## Sc3Au2Cu [P-3m1]
PBEsol results
DOS within ~0.4 eV of EF: 0.828 states/eV per atom
VRH shear modulus G: 39.16 GPa
isotropic Young's modulus in the Voigt–Reuss–Hill (VRH) scheme: 105.1 GPa
elastic stiffness coefficient c11: 172.6 GPa
elastic stiffness coefficient c12: 86.23 GPa
elastic stiffness coefficient c13: 76.39 GPa

## InGaNAs [Pm, no. 6]
r2SCAN results
DOS within ~0.4 eV of EF: 0.113 states/eV per atom

## FeMoCo₁₆ [C2/m, no. 12]
r2SCAN results
DOS within ~0.4 eV of EF: 0.850 states/eV per atom
spin polarization near EF: -46.23 %
largest atomic spin magnetic moment: 2.990 μ_B

## Mg₄La₂AuAg [Pm, no. 6]
PBEsol results
DOS within ~0.4 eV of EF: 0.645 states/eV per atom
total energy minus that of the Amm2 configuration in which 67% of pairs are unlike: -0.952 meV atom⁻¹

## lead [I4/mmm, no. 139]
PBEsol results
DOS within ~0.4 eV of EF: 0.497 states/eV per atom
VRH shear modulus G: 12.23 GPa
isotropic Young's modulus in the Voigt–Reuss–Hill (VRH) scheme: 33.81 GPa
elastic stiffness coefficient c11: 67.07 GPa
elastic stiffness coefficient c12: 31.82 GPa
elastic stiffness coefficient c13: 44.08 GPa
measured: Pb (fcc, Fm-3m): shear modulus = 5.5 GPa, Young's modulus = 16 GPa (298 K)

## Sc₆As₄SeS [C2, no. 5]
PBEsol results
DOS within ~0.4 eV of EF: 0.324 states/eV per atom

## VZnHgGa [Amm2, no. 38]
vdW-DF-cx results
DOS within ~0.4 eV of EF: 0.612 states/eV per atom

## Sr₂NiO₃I [P4/nmm, no. 129]
r2SCAN results
DOS within ~0.4 eV of EF: 0.427 states/eV per atom
spin polarization near EF: 31.29 %
VRH shear modulus G: 21.09 GPa
isotropic Young's modulus in the Voigt–Reuss–Hill (VRH) scheme: 52.61 GPa
elastic stiffness coefficient c11: 107.4 GPa
elastic stiffness coefficient c12: 51.08 GPa

## Y₅HfZn₆ [Immm, no. 71]
PBEsol results
DOS within ~0.4 eV of EF: 0.857 states/eV per atom

## TaHf₅O₁₂ [C2/m, no. 12]
BEEF-vdW results
DOS within ~0.4 eV of EF: 0.322 states/eV per atom

## Cr₃NbZr₂N₆ [P3m1, no. 156], at the lattice parameters of Cr₃NbTi₂N₆
TASK results
DOS within ~0.4 eV of EF: 0.217 states/eV per atom
spin polarization near EF: -13.64 %
largest atomic spin magnetic moment: 2.745 μ_B

## Cr₃Pd₇ [C2/m, no. 12], NM calculation
r2SCAN results
DOS within ~0.4 eV of EF: 1.303 states/eV per atom
E − E(FM start): 1143 meV per Cr atom

## V11Mo [Immm], -0.75% uniaxial strain along [010]
r2SCAN results
DOS within ~0.4 eV of EF: 1.474 states/eV per atom
E_strain: 0.418 meV atom⁻¹
uniaxial normal stress (compression negative): -1.418 GPa

## PtAg [Pmmn, no. 59]
PBEsol results
DOS within ~0.4 eV of EF: 0.485 states/eV per atom

## Ca₂LaIn₉ [I4/mmm, no. 139]
optB88-vdW results
DOS within ~0.4 eV of EF: 0.516 states/eV per atom

## TaNbS2Te2 [P3m1]
rev-vdW-DF2 results
DOS within ~0.4 eV of EF: 0.787 states/eV per atom